bare TiN(100) compared with a-Si3N4 terminated by 4.3 NH2 and 4.3 NH groups per nm², initial uptake of tricarbonyl(1,3-cyclohexadiene)ruthenium after the inhibitor acetylacetone (enol) (100 Pa; a full layer wherever it stays), precursor partial pressure 10 Pa by transition-state theory on optB88-vdW//r2SCAN+rVV10 (no better than guessing on published processes) (remark: r2SCAN+rVV10 missed its lab check on sticking probabilities; first steps on ideal surfaces, not a film's selectivity; one patch of a glass that a learned potential made; the slab has a lower form; this approach missed its lab check on selectivity; uptake on TiN(100) may be too low) => log10 of the uptake rate on TiN(100) over that on Si3N4 (150 °C) -27.7, log10 of the uptake rate on TiN(100) over that on Si3N4 (250 °C) -22.9, log10 of the uptake rate on TiN(100) over that on Si3N4 (350 °C) -19.7